## gaseous AuMe3, name: trimethylgold
binary-encounter-Bethe (BEB) theory on Hartree-Fock orbitals with an ωB97M-V threshold results
remark: not checked against measurements; Hartree-Fock's electronic state may differ from DFT's
total electron-impact ionization cross section at 70 eV: 14.7 Å²
total electron-impact ionization cross section at 100 eV: 14.4 Å²
total electron-impact ionization cross section at 200 eV: 11.6 Å²
total electron-impact ionization cross section at 500 eV: 6.87 Å²
total electron-impact ionization cross section at 1000 eV: 4.19 Å²

## gaseous Mo(NtBu)2(OH)2
PBE0-D3(BJ) results
dipole moment: 2.21 D
HOMO energy: -6.81 eV
calculated HOMO-LUMO gap: 5.97 eV
zero-point energy: 736.4 kJ/mol
standard entropy at 298 K: 558 J/(mol K)
harmonic wavenumber of the strongest infrared band: 670 cm-1

## methyl-functionalized amorphous SiO2 (model of SiOCH) with 2.8 Si-CH3/nm² and 1.4 OH/nm², reaction O-H* + Hf(NO3)4 → O-Hf(NO3)3* + HNO3, slab cell with a surface area of 1.45 nm²
r2SCAN+rVV10 results
remark: this method missed its lab check on barriers; one patch of a glass that a learned potential made; the saddle covers only an earlier part of the step; the slab may have a lower form
activation barrier (from the adsorbed state): 0.46 eV
transition-state energy (relative to the separated reactants): -0.65 eV

## amorphous In-Zn oxide (In:Zn = 1:1), In atom (neighbours O at 2.07, 2.16, 2.20, 2.24, 2.24 and 2.49 Å; nearest metal Zn at 2.89 Å; 3.56 Å from the defect) at interstitial H (charge 0; as H on metal; nearest metals Zn at 1.8 Å, Zn at 1.8 Å, In at 3.6 Å, In at 3.6 Å and Zn at 3.6 Å)
LAK on r2SCAN geometries results
remark: a learned potential made the glass; this form is never the stable one in HSE06
net s spin on the atom (in its PAW sphere): -0.001 electrons
net p spin on the atom (in its PAW sphere): -0.001 electrons
net d spin on the atom (in its PAW sphere): 0.000 electrons